Computed values

Calculations on non-crystalline 8.9Ta₂O₅-16.8ZrO₂-2.8La₂O₃-71.5TeO₂ (mol%) with r2SCAN with HSE06's shift (remark: a learned potential made the glass) yield a calculated Tauc band gap of 3.690 eV and a refractive index at 633 nm of 2.148.

Calculations on non-crystalline Sb₃₄In₁₁Te₅₅ with r2SCAN with HSE06's shift (remark: a learned potential made the glass; this method failed a lab check: Tauc gap, between like materials) yield a calculated Tauc band gap of 0.674 eV.

Calculations on amorphous Pb28Bi24Ti13Te35 oxide with r2SCAN with HSE06's shift (remark: a learned potential made the glass) yield a calculated Tauc band gap of 3.480 eV and a refractive index at 633 nm of 2.276.

With r2SCAN with HSE06's shift, we obtain for non-crystalline 74.7HfO₂-14.9Ta₂O₅-10.3SiO₂ (mol%) (remark: a learned potential made the glass) a calculated Tauc band gap of 4.986 eV and a refractive index at 633 nm of 2.030.

Calculations on non-crystalline Ge₂₂Te₅₆S₁₁Se₁₁ with r2SCAN with HSE06's shift (remark: a learned potential made the glass; this method failed a lab check: Tauc gap, between like materials) yield a calculated Tauc band gap of 0.831 eV.

With r2SCAN with HSE06's shift, we obtain for non-crystalline Si₀.₉₅B₀.₀₅O₀.₆₄₃N₀.₈₈₈ (remark: a learned potential made the glass) a calculated Tauc band gap of 5.287 eV and a refractive index at 633 nm of 1.807.

With r2SCAN with HSE06's shift, we obtain for non-crystalline Si₀.₉₁Mg₀.₀₉O₀.₂₄₄N₁.₁₁₁ (remark: a learned potential made the glass) a calculated Tauc band gap of 4.527 eV and a refractive index at 633 nm of 1.957.

With r2SCAN with HSE06's shift, we obtain for non-crystalline 58HfO₂-28.4TiO₂-13.6Al₂O₃ (mol%) (remark: a learned potential made the glass) a calculated Tauc band gap of 4.171 eV and a refractive index at 633 nm of 2.084.

With r2SCAN with HSE06's shift, we obtain for non-crystalline Si₁₄Ge₁₃Te₆₁Se₁₂ (remark: a learned potential made the glass; this method failed a lab check: Tauc gap, between like materials) a calculated Tauc band gap of 0.755 eV.

Calculations on non-crystalline Si₀.₆₃Al₀.₃₇O₁.₀₀₄N₀.₅₄₁ with r2SCAN with HSE06's shift (remark: a learned potential made the glass) yield a calculated Tauc band gap of 5.413 eV and a refractive index at 633 nm of 1.732.

Calculations on non-crystalline 45.4HfO₂-25.9TiO₂-20.5SiO₂-8.1Al₂O₃ (mol%) with r2SCAN with HSE06's shift (remark: a learned potential made the glass) yield a calculated Tauc band gap of 4.346 eV and a refractive index at 633 nm of 1.979.

Calculations on amorphous Zr91Y9 oxide with r2SCAN with HSE06's shift (remark: a learned potential made the glass) yield a calculated Tauc band gap of 5.088 eV and a refractive index at 633 nm of 2.192.

Calculations on amorphous Si88Zr12 oxynitride with 78% N with r2SCAN with HSE06's shift (remark: a learned potential made the glass) yield a calculated Tauc band gap of 3.498 eV and a refractive index at 633 nm of 2.073.

With r2SCAN with HSE06's shift, we obtain for non-crystalline Ge₃₉Te₃₉Se₂₂ (remark: a learned potential made the glass; this method failed a lab check: Tauc gap, between like materials) a calculated Tauc band gap of 0.621 eV.

With r2SCAN with HSE06's shift, we obtain for amorphous As8Ge8Sb5Se79 (remark: a learned potential made the glass; this method failed a lab check: Tauc gap, between like materials) a calculated Tauc band gap of 1.543 eV.

With r2SCAN with HSE06's shift, we obtain for non-crystalline Si₀.₇₃Al₀.₂₇O₀.₈₇₅N₀.₆₆ (remark: a learned potential made the glass) a calculated Tauc band gap of 5.447 eV and a refractive index at 633 nm of 1.774.

Calculations on non-crystalline Hf₀.₈₉Al₀.₁₁O₁.₈₀₃N₀.₀₉₅ with r2SCAN with HSE06's shift (remark: a learned potential made the glass) yield a calculated Tauc band gap of 4.767 eV and a refractive index at 633 nm of 2.095.

Calculations on non-crystalline 73Ta₂O₅-27Y₂O₃ (mol%) with r2SCAN with HSE06's shift (remark: a learned potential made the glass) yield a calculated Tauc band gap of 4.858 eV and a refractive index at 633 nm of 2.066.

Calculations on non-crystalline 53.5Ta₂O₅-21.9La₂O₃-24.6SiO₂ (mol%) with r2SCAN with HSE06's shift (remark: a learned potential made the glass) yield a calculated Tauc band gap of 4.847 eV and a refractive index at 633 nm of 2.037.

With r2SCAN with HSE06's shift, we obtain for amorphous Ge10Se90 (remark: a learned potential made the glass; this method failed a lab check: Tauc gap, between like materials) a calculated Tauc band gap of 1.579 eV.

With r2SCAN with HSE06's shift, we obtain for amorphous B66Ba17Si17 oxide (remark: a learned potential made the glass) a calculated Tauc band gap of 6.956 eV and a refractive index at 633 nm of 1.579.

With r2SCAN with HSE06's shift, we obtain for non-crystalline As₂₆Ge₂₆Ga₁₇Se₃₁ (remark: a learned potential made the glass; this method failed a lab check: Tauc gap, between like materials) a calculated Tauc band gap of 0.549 eV.

Calculations on non-crystalline 67.5HfO₂-20.5Nb₂O₅-11.9Y₂O₃ (mol%) with r2SCAN with HSE06's shift (remark: a learned potential made the glass) yield a calculated Tauc band gap of 4.381 eV and a refractive index at 633 nm of 2.123.

Calculations on amorphous Ge25Sb21Se54 with r2SCAN with HSE06's shift (remark: a learned potential made the glass; this method failed a lab check: Tauc gap, between like materials) yield a calculated Tauc band gap of 1.066 eV.